First-principles data

Formula & Functional & Remark & Result \\
\hline
Au lattice-matched in-plane to an Pd(100) substrate & DFT (PBEsol) & the same calculation in r2SCAN+rVV10 missed its lab check on wetting; the program warned about an electronic state & ΔE per atom for adding monolayer 1 from unstrained bulk metal (< 0 for wetting) -0.45 eV; energy change per atom on transferring metal from its unstrained bulk to monolayer 2 0.00 eV; difference in surface energy between the 1 ML-covered and clean substrate, film atoms referenced to the bulk metal -0.95 J m-2; −E_ads per atom for the first monolayer, relative to free atoms (positive = bound) 4.18 eV; energy per atom to bury the first monolayer beneath the top substrate layer 0.33 eV \\
Pt lattice-matched in-plane to an Ir(110) substrate & rev-vdW-DF2 & the same calculation in r2SCAN+rVV10 missed its lab check on wetting & ΔE per atom for adding monolayer 1 from unstrained bulk metal (< 0 for wetting) -0.53 eV; energy change per atom on transferring metal from its unstrained bulk to monolayer 2 -0.10 eV; energy change per atom on transferring metal from its unstrained bulk to monolayer 3 0.09 eV; difference in surface energy between the 1 ML-covered and clean substrate, film atoms referenced to the bulk metal -0.81 J m-2; energy per atom to bury the first monolayer beneath the top substrate layer 0.75 eV \\
Ru lattice-matched in-plane to an Re(0001) substrate & DFT (PBEsol) & the same calculation in r2SCAN+rVV10 missed its lab check on wetting & ΔE per atom for adding monolayer 1 from unstrained bulk metal (< 0 for wetting) -0.29 eV; energy change per atom on transferring metal from its unstrained bulk to monolayer 2 0.30 eV; energy change per atom on transferring metal from its unstrained bulk to monolayer 3 0.02 eV; difference in surface energy between the 1 ML-covered and clean substrate, film atoms referenced to the bulk metal -0.72 J m-2; −E_ads per atom for the first monolayer, relative to free atoms (positive = bound) 8.06 eV; energy per atom to bury the first monolayer beneath the top substrate layer 0.27 eV \\
ruthenium film strained to the in-plane lattice constant of bare TaC(100) & DFT (PBEsol) & the same calculation in r2SCAN+rVV10 missed its lab check on wetting & ΔE per atom for adding monolayer 1 from unstrained bulk metal (< 0 for wetting) 1.13 eV; energy change per atom on transferring metal from its unstrained bulk to monolayer 2 0.59 eV; energy change per atom on transferring metal from its unstrained bulk to monolayer 3 0.31 eV; difference in surface energy between the 1 ML-covered and clean substrate, film atoms referenced to the bulk metal 1.82 J m-2; −E_ads per atom for the first monolayer, relative to free atoms (positive = bound) 6.64 eV \\